## BaSbO₃ (space group P1̄)
PBEsol results
ρ: 6.758 g/cc
mean nearest-neighbor separation: 2.182 Å
lattice parameter a: 5.962 Å
length of lattice vector b: 5.966 Å
c: 5.976 Å
mean nearest-neighbour (NN) distance of antimony for a coordination number of 6: 2.127 Å

## zinc-blende BeSe, +1.5% biaxial strain parallel to (001)
r2SCAN results
ρ: 4.162 g/cc
mean nearest-neighbor separation: 2.251 Å
shortest bond length from Be to its first coordination sphere: 2.251 Å
d_max from Be to its first coordination shell: 2.251 Å
lattice strain perpendicular to the (001) planes: -1.203 %
experiment: unstrained BeSe (sphalerite, F-43m): density = 4.315 g/cm³

## Ba₄Sn₂SeS₇ (space group P1)
r2SCAN results
ρ: 4.198 g/cc
mean nearest-neighbor separation: 2.623 Å
lattice parameter a: 7.167 Å
length of lattice vector b: 7.196 Å
c: 8.822 Å
mean distance between the tin site and the 4 closest atoms: 2.408 Å

## Mg-Sc-Zn-Sn compound MgScZnSn (space group F4̄3m)
r2SCAN results
ρ: 5.173 g/cc
mean nearest-neighbor separation: 2.978 Å
lattice parameter a: 6.877 Å
mean distance between the zinc site and the 8 closest atoms: 2.978 Å

## Ti₄AlC₂Se (space group P6̄m2)
r2SCAN results
ρ: 4.874 g/cc
mean nearest-neighbor separation: 2.290 Å
lattice parameter a: 3.161 Å
c: 12.66 Å
mean distance between the aluminum site and the 12 closest atoms: 3.029 Å

## In4NSb3 (space group Pmm2)
r2SCAN results
ρ: 5.985 g/cc
mean nearest-neighbor separation: 2.505 Å
lattice parameter a: 4.335 Å
length of lattice vector b: 8.859 Å
c: 6.058 Å
mean distance between the antimony site and the 4 closest atoms: 2.820 Å

## strontium cadmium oxide SrCdO₂ (space group R3̄m)
r2SCAN results
ρ: 6.432 g/cc
mean nearest-neighbor separation: 2.444 Å
lattice parameter a: 3.531 Å
c: 16.65 Å
mean distance between the strontium site and the 6 closest atoms: 2.512 Å

## yttrium scandium indium nitride YSc₂In₃N₆ (space group P3̄m1)
r2SCAN results
ρ: 6.705 g/cc
mean nearest-neighbor separation: 2.307 Å
lattice parameter a: 3.293 Å
c: 16.02 Å
mean distance between the indium site and the 6 closest atoms: 2.331 Å

## K2LaBiS4 (space group P2/m)
r2SCAN results
ρ: 4.078 g/cc
mean nearest-neighbor separation: 2.958 Å
lattice parameter a: 7.287 Å
length of lattice vector b: 4.215 Å
c: 7.739 Å
∠(a, c) of the conventional cell: 108.3 deg

## cubic NaTaO₃
HSE06 results
ρ: 6.839 g/cc
mean nearest-neighbor separation: 2.133 Å
lattice parameter a: 3.940 Å
mean distance between the sodium site and the 12 closest atoms: 2.786 Å
experiment: a = 3.88 Å (perovskite); NaTaO3 (perovskite type, Pnma): density = 7.119 g/cm³ (X-ray cell volume)

## SrMgCo2Si2 (space group P-3m1)
r2SCAN results
ρ: 4.586 g/cc
mean nearest-neighbor separation: 2.493 Å
lattice parameter a: 4.077 Å
c: 7.192 Å
mean distance between the cobalt site and the 7 closest atoms: 2.439 Å

## Nb-Ir-Cu compound NbIr₂Cu (space group P4/mmm)
r2SCAN results
ρ: 15.64 g/cc
mean nearest-neighbor separation: 2.691 Å
lattice parameter a: 3.983 Å
c: 3.621 Å
mean distance between the iridium site and the 12 closest atoms: 2.733 Å

## scandium gallium nitride ScGaN₂ (space group P1)
r2SCAN results
ρ: 4.601 g/cc
mean nearest-neighbor separation: 1.990 Å
lattice parameter a: 5.727 Å
length of lattice vector b: 5.732 Å
c: 5.751 Å
mean nearest-neighbour (NN) distance of gallium for a coordination number of 4: 1.977 Å

## CuSc₄C₂S (space group P6̄m2)
PBEsol results
ρ: 4.101 g/cc
mean nearest-neighbor separation: 2.389 Å
lattice parameter a: 3.383 Å
c: 12.23 Å
mean distance between the copper site and the 12 closest atoms: 3.080 Å

## NaH2N (space group P-421m)
r2SCAN+D3(BJ) results
ρ: 1.746 g/cc
mean nearest-neighbor separation: 1.377 Å
lattice parameter a: 4.322 Å
c: 3.973 Å
mean distance between the sodium site and the 8 closest atoms: 2.444 Å
experiment: NaH2N (Fddd): density = 1.39 g/cm³ (298 K)

## Pb₆SiO₈ (space group F4̄3m)
r2SCAN results
ρ: 7.705 g/cc
mean nearest-neighbor separation: 1.999 Å
lattice parameter a: 10.64 Å
mean nearest-neighbour (NN) distance of lead for a coordination number of 2: 2.173 Å

## GaAl₆N₄As₃ (space group R3m)
r2SCAN results
ρ: 4.000 g/cc
mean nearest-neighbor separation: 2.043 Å
lattice parameter a: 3.463 Å
c: 61.43 Å
mean distance between the nitrogen site and the 4 closest atoms: 2.028 Å

## Sc₂AsSe (space group R3̄m)
r2SCAN results
ρ: 4.935 g/cc
mean nearest-neighbor separation: 2.712 Å
lattice parameter a: 3.862 Å
c: 19.06 Å
mean distance between the selenium site and the 6 closest atoms: 2.792 Å

## CdHgSnSiBi₄ (space group I4̄)
r2SCAN results
ρ: 7.458 g/cc
mean nearest-neighbor separation: 2.785 Å
lattice parameter a: 6.679 Å
c: 12.94 Å
mean nearest-neighbour (NN) distance of mercury for a coordination number of 4: 2.926 Å
mean nearest-neighbour (NN) distance of cadmium for a coordination number of 4: 2.894 Å

## W-Mn-Al compound WMnAl (space group I4mm)
r2SCAN results
ρ: 10.96 g/cc
mean nearest-neighbor separation: 2.515 Å
lattice parameter a: 2.964 Å
c: 9.163 Å
mean distance between the tungsten site and the 13 closest atoms: 2.736 Å

## cadmium zinc oxide Cd₄ZnO₅ (space group I4)
HSE06 results
ρ: 7.950 g/cc
mean nearest-neighbor separation: 2.207 Å
lattice parameter a: 7.285 Å
c: 4.683 Å
mean distance between the cadmium site and the 6 closest atoms: 2.343 Å

## Sc₃Se₂P₂ (space group C2/m)
r2SCAN results
ρ: 3.802 g/cc
mean nearest-neighbor separation: 2.659 Å
lattice parameter a: 12.53 Å
length of lattice vector b: 3.765 Å
c: 6.662 Å
∠(a, c) of the conventional cell: 99.65 deg

## calcium zirconium selenide Ca₆ZrSe₈ (space group Fm3̄m), -0.75% biaxial strain parallel to (001)
HSE06 results
ρ: 3.946 g/cc
mean nearest-neighbor separation: 2.833 Å
shortest bond length from Ca to its first coordination sphere: 2.927 Å
d_max from Ca to its first coordination shell: 2.965 Å
lattice strain perpendicular to the (001) planes: 0.301 %

## Mg-Zr-Ir-In compound MgZrIrIn (space group F4̄3m), +1.5% biaxial strain parallel to (001)
r2SCAN results
ρ: 9.686 g/cc
mean nearest-neighbor separation: 2.866 Å
shortest bond length from Ir to its first coordination sphere: 2.866 Å
d_max from Ir to its first coordination shell: 2.866 Å
lattice strain perpendicular to the (001) planes: -2.054 %

## Ga₇P₂N₂Sb₃ (space group R3m)
r2SCAN results
ρ: 5.319 g/cc
mean nearest-neighbor separation: 2.275 Å
lattice parameter a: 3.893 Å
c: 67.30 Å
mean distance between the nitrogen site and the 4 closest atoms: 2.201 Å

## copper zinc germanide CuZn₂Ge (space group Pmm2)
r2SCAN results
ρ: 7.544 g/cc
mean nearest-neighbor separation: 2.601 Å
lattice parameter a: 2.932 Å
length of lattice vector b: 4.104 Å
c: 4.882 Å
mean distance between the germanium site and the 12 closest atoms: 2.781 Å

## Li₂SiSe₂S (space group Cc)
HSE06 results
ρ: 2.957 g/cc
mean nearest-neighbor separation: 2.257 Å
lattice parameter a: 6.756 Å
length of lattice vector b: 12.19 Å
c: 6.530 Å
∠(a, c) of the conventional cell: 104.3 deg

## perovskite SrFeO₃, +3% axial strain in the [001] direction
r2SCAN results
ρ: 5.595 g/cc
mean nearest-neighbor separation: 2.070 Å
shortest bond length from Fe to its first coordination sphere: 1.898 Å
d_max from Fe to its first coordination shell: 1.971 Å
mean ε_trans: -0.811 %
experiment: unstrained SrFeO3 (perovskite, Pm-3m): density = 5.488 g/cm³ (from unit-cell volume)

## Al2Si2O7 (space group C2/m)
HSE06 results
ρ: 3.447 g/cc
mean nearest-neighbor separation: 1.665 Å
lattice parameter a: 5.943 Å
length of lattice vector b: 7.997 Å
c: 4.628 Å
∠(a, c) of the conventional cell: 103.3 deg
experiment: Al2Si2O7 (metakaolinite): density = 2.6 g/cm³ (298 K)

## Hf₃TiRu₂Pt₂Sb₄ (space group C2)
HSE06 results
ρ: 11.30 g/cc
mean nearest-neighbor separation: 2.670 Å
lattice parameter a: 13.94 Å
length of lattice vector b: 6.261 Å
c: 6.258 Å
∠(a, c) of the conventional cell: 116.5 deg

## Li2BaCdSb2 (space group C2/m)
r2SCAN results
ρ: 5.356 g/cc
mean nearest-neighbor separation: 2.968 Å
lattice parameter a: 8.203 Å
length of lattice vector b: 4.753 Å
c: 8.066 Å
∠(a, c) of the conventional cell: 90.23 deg

## bismuth telluride BiTe₃ (space group P4/mmm)
PBEsol results
ρ: 7.682 g/cc
mean nearest-neighbor separation: 3.158 Å
lattice parameter a: 4.466 Å
c: 6.415 Å
mean distance between the bismuth site and the 6 closest atoms: 3.174 Å